DFT results

rev-vdW-DF2 gives Rh self-diffusion along the coincidence interface of Rh(111) with two sheets of graphene (matched at 13:16 surface cells, rotated by 13.9°, graphene strained by -1.6% and -1.6%) (remark: the same calculation in r2SCAN missed its lab check; an idealized interface) a Rh vacancy formation energy of 1.32 eV and an E^f$_{SIA}$ (Rh) of 1.12 eV.
r2SCAN predicts that Rh self-diffusion along the coincidence interface of Rh(111) with N-terminated WC-type TaN(0001) (matched at 16:13 surface cells, rotated by 13.9°, TaN strained by 1.5% and 1.5%) (remark: this method missed its lab check; an idealized interface) has a Rh vacancy formation energy of 0.27 eV and an E^f$_{SIA}$ (Rh) of 4.66 eV.
PBEsol gives Rh self-diffusion along the symmetric Σ5 [001] tilt boundary with (310) boundary plane in fcc Rh (remark: the same calculation in r2SCAN missed its lab check) a Rh vacancy formation energy of 1.47 eV and an E^f$_{SIA}$ (Rh) of 1.17 eV.
RPBE predicts that Rh self-diffusion along the coincidence interface of Rh(111) with TiN(001) (matched at 16:11 surface cells, rotated by 4.3°, TiN strained by 2.4% and -0.8%) (remark: the same calculation in r2SCAN missed its lab check; an idealized interface) has a Rh vacancy formation energy of 0.99 eV and an E^f$_{SIA}$ (Rh) of 3.30 eV.